Calculated properties

Crystal; Case; Functional; Remark; Number of broken back bonds in the cell
initially bare Cu(111), after adsorbing 18.2 Br per nm²; 0.66 nm² cell; r2SCAN+rVV10; "a lower structure may exist; a rebuilt layer, which a real surface needn't reach"; 38
amorphous Si2N2O surface carrying 1.7 NH2, 3.4 OH and 3.4 NH per nm², with 6.8 HCl per nm² adsorbed; 1.18 nm² supercell; r2SCAN+rVV10; "a rebuilt layer, which a real surface needn't reach; one patch of a glass that a learned potential made; the starting surface has a lower form"; 3
fluorinated rutile TiO2(110) in a reconstructed form, with terminal F and bridging F, after 3.5 O nm⁻² were each exchanged for 2 F; 1.15 nm² supercell; r2SCAN+rVV10; "a rebuilt layer, which a real surface needn't reach; sensitive to the slab's thickness"; 15
initially bare monoclinic WO3 (001) surface at a HF coverage of 5.5 nm⁻²; 1.08 nm² supercell; r2SCAN+rVV10; -; 0
clean Co(0001) surface after uptake of 1.6 Cl atoms/nm²; 0.63 nm² supercell; r2SCAN+rVV10; -; 0
clean Pd(111) surface after uptake of 15.3 O atoms/nm²; 0.79 nm² supercell; r2SCAN+rVV10; "a rebuilt layer, which a real surface needn't reach; its electronic state is in doubt; r2SCAN+rVV10's magnetism here may be an artefact"; 24